Calculated properties

With r2SCAN meta-GGA, we obtain for Ru2GaAs [P4/mmm] an ε_2^inter(3 eV) of 22 and an ε_2^inter(5 eV) of 7.0. With r2SCAN meta-GGA, we obtain for tetragonal intermetallic SrPd2Au4 [I4/mmm] an ε_2^inter(3 eV) of 11 and an ε_2^inter(5 eV) of 4.9. Calculations on antiperovskite Mn3PtN [Pm-3m] with r2SCAN meta-GGA yield an ε_2^inter(3 eV) of 15 and an ε_2^inter(5 eV) of 8.7. With r2SCAN meta-GGA, we obtain for tetragonal CaCoZnP (calcium cobalt zinc phosphide) [P4/nmm] an ε_2^inter(3 eV) of 5.0 and an ε_2^inter(5 eV) of 5.4. With r2SCAN meta-GGA, we obtain for orthorhombic intermetallic Cr2RhIr [Cmmm] an ε_2^inter(3 eV) of 25 and an ε_2^inter(5 eV) of 7.2. Calculations on orthorhombic intermetallic MgPdGa [Pnma] with r2SCAN meta-GGA yield an ε_2^inter(3 eV) of 8.8 and an ε_2^inter(5 eV) of 5.3. With r2SCAN meta-GGA, we obtain for SrRuO3 [R-3c] an ε_2^inter(0.5 eV) of 10, an ε_2^inter(0.75 eV) of 3.1, an ε_2^inter(1 eV) of 1.5, an ε_2^inter(1.25 eV) of 1.9, an ε_2^inter(1.5 eV) of 4.0 and an ε_2^inter(2 eV) of 3.4. Calculations on tetragonal intermetallic Y3PdGa12 [P4/mmm] with r2SCAN meta-GGA yield an ε_2^inter(3 eV) of 15 and an ε_2^inter(5 eV) of 6.9.